Calculated properties

amorphous Ga-Zn mixed oxide with a molar Ga-to-Zn ratio of 2:1, O atom (bonded to 2 Ga and 1 Zn; to 2 Ga without the defect; 3.61 Å from the defect) at an O vacancy (charge 0; the missing O was bonded to 2 Ga and 1 Zn; nearest metals Ga at 1.5 Å, Ga at 1.6 Å, Zn at 3.3 Å, Ga at 3.3 Å and Ga at 3.5 Å) by r2SCAN (remark: such values missed their lab check; a learned potential made the glass) -> ¹⁷O QCC (C_Q) 6.19 MHz, EFG asymmetry parameter η 0.39